DFT results

Formula; Space group; Functional; Remark; θCW [K]
Al2FeMo; P4/mmm; r²SCAN; With all its spins parallel, the crystal lies 38 meV per spin above this order in r2SCAN, which is far more than in the model. So its spins don't follow the model, and none of these values can be relied on; 3110
EuPt2Si2; I4/mmm; r2SCAN+U; -; 2.9